DFT results

Q: What does PBE give for K$_3$Cl$_2$Br (P-6m2, hexagonal)?
A: The formation energy is -1.91 eV atom⁻¹.

Q: What does LDA give for LiNa$_3$S$_4$ (P-3m1, trigonal) (+2.4% equibiaxial strain in (0001))?
A: The orientationally averaged effective hole mass (harmonic average) is 1.065 mₑ, the energy difference ΔE with respect to the unstrained lattice is 5.997 meV atom⁻¹ and the average in-plane stress (tensile positive) is 2.013 GPa.